Simulation summary

| Crystal | Space group | Method | Formation energy from the elements [eV atom⁻¹] |
|---|---|---|---|
| LiAg3 | Pm-3m, No. 221 | rev-vdW-DF2 | -0.1 |
| PtCuAl2 | Fm-3m | hybrid DFT (HSE06) | -0.8 |